[HSE06] a-In-Si-Zn-O (In:Si:Zn = 3:1:2) containing an H_i defect (remark: a learned potential made the glass; not checked against measurements; the RPA puts such levels lower in energy; some of its traps are shallow in r2SCAN, and may ionise in a larger cell): SD over samples of the (+1/-1) charge-transition level between the most stable sites of each charge = 0.17 eV
[r²SCAN] H_i defect in amorphous Sn-Zn oxide, cation ratio Sn:Zn = 1:2 (remark: a learned potential made the glass; not checked against measurements; the RPA puts such levels lower in energy; some of its traps are shallow in r2SCAN, and may ionise in a larger cell): SD over samples of the (+1/-1) charge-transition level between the most stable sites of each charge = 0.21 eV
[r²SCAN] a-In-Sn-Zn-O (In:Sn:Zn = 3:1:2) containing an H_i defect (remark: a learned potential made the glass; not checked against measurements; the RPA puts such levels lower in energy; some of its traps are shallow in r2SCAN, and may ionise in a larger cell): SD over samples of the (+1/-1) charge-transition level between the most stable sites of each charge = 0.14 eV